First-principles data

Within r2SCAN-D4//ωB97X-D3(BJ), the gas-phase dissociative ionization e⁻ + AsCl2(NHtBu) → AsCl(NHtBu) + Cl⁺ + 2 e⁻ (remark: not checked against measurements) is found to have a thermochemical threshold at 0 K of 16.36 eV.

the formation of the IrH₂⁺/F⁻ ion pair in electron collisions with free IrH₂F molecules was studied in ωB97M-V//ωB97X-D3(BJ) (remark: not checked against measurements), where its thermochemical threshold at 0 K equals 9.47 eV.

Within ωB97M-V//ωB97X-D3(BJ), the gas-phase dissociative electron attachment e⁻ + ZnHI → ZnH + I⁻ (remark: not checked against measurements) is found to have a thermochemical threshold at 0 K of 0.44 eV.

Within PBE0-D3(BJ)//ωB97X-D3(BJ), the gas-phase dissociative electron attachment e⁻ + SiMe3(OEt) → SiMe2(OEt)⁻ + CH3 (remark: not checked against measurements) is found to have a thermochemical threshold at 0 K of 2.99 eV.

Within B2GP-PLYP-D3(BJ)//ωB97X-D3(BJ), the gas-phase dissociative ionization e⁻ + TiCl2(NH2)2 → TiCl(NH2)2⁺ + Cl + 2 e⁻ (remark: not checked against measurements) is found to have a thermochemical threshold at 0 K of 11.44 eV.

the gas-phase dissociative electron attachment e⁻ + ZnMe(OAc) → Zn(OAc)⁻ (rearranged) + CH3 was studied in PBE0-D3(BJ)//ωB97X-D3(BJ) (remark: not checked against measurements), where its thermochemical threshold at 0 K equals 1.31 eV.

Within B2GP-PLYP-D3(BJ)//ωB97X-D3(BJ), the gas-phase ion-pair formation e⁻ + TaF4(NHtBu) → TaF3(NHtBu)⁺ + F⁻ + e⁻ (remark: not checked against measurements) is found to have a thermochemical threshold at 0 K of 9.01 eV.

the gas-phase dissociative electron attachment e⁻ + Al(acac) → Al⁻ + acac (acac: acetylacetonato) was studied in PBE0-D3(BJ)//ωB97X-D3(BJ) (remark: not checked against measurements), where its thermochemical threshold at 0 K equals 4.54 eV.

the gas-phase dissociative electron attachment e⁻ + SnCl3(NHMe) → SnCl3 + NHMe⁻ was studied in B2GP-PLYP-D3(BJ)//ωB97X-D3(BJ) (remark: not checked against measurements), where its thermochemical threshold at 0 K equals 2.38 eV.

the formation of the BI⁺/Cl⁻ ion pair in electron collisions with free BClI molecules was studied in r2SCAN-D4//ωB97X-D3(BJ) (remark: not checked against measurements), where its thermochemical threshold at 0 K equals 9.44 eV.

Within B2GP-PLYP-D3(BJ)//ωB97X-D3(BJ), the formation of the CH⁺/Cl⁻ ion pair in electron collisions with free CHCl molecules (remark: not checked against measurements; a ground state's spin is unsure) is found to have a thermochemical threshold at 0 K of 11.19 eV.

Within ωB97M-V//ωB97X-D3(BJ), the gas-phase dissociative ionization e⁻ + SiEtCl3 → SiCl3 + C2H5⁺ + 2 e⁻ (remark: not checked against measurements) is found to have a thermochemical threshold at 0 K of 11.92 eV.

the gas-phase dissociative ionization e⁻ + Htfac → CH3C(O)CHC(CF2)OH⁺ + F + 2 e⁻ (parent molecule: trifluoroacetylacetone (enol)) was studied in B2GP-PLYP-D3(BJ)//ωB97X-D3(BJ) (remark: this method's mean absolute error is over its lab check's limit), where its thermochemical threshold at 0 K equals 12.79 eV.

the gas-phase dissociative electron attachment e⁻ + MeOCH2CH2OMe → CH3OCHCH2OCH3 + H⁻ (parent molecule: 1,2-dimethoxyethane) was studied in B2GP-PLYP-D3(BJ)//ωB97X-D3(BJ) (remark: not checked against measurements), where its thermochemical threshold at 0 K equals 3.41 eV.

Within ωB97M-V//ωB97X-D3(BJ), the gas-phase ion-pair formation e⁻ + CdMe2 → CdMe⁺ + CH3⁻ + e⁻ (remark: not checked against measurements) is found to have a thermochemical threshold at 0 K of 9.70 eV.

Within CCSD(T)//ωB97X-D3(BJ), the gas-phase dissociative ionization e⁻ + ZnEt(NH2) → Zn(NH2)⁺ + C2H5 + 2 e⁻ (remark: not checked against measurements) is found to have a thermochemical threshold at 0 K of 11.06 eV.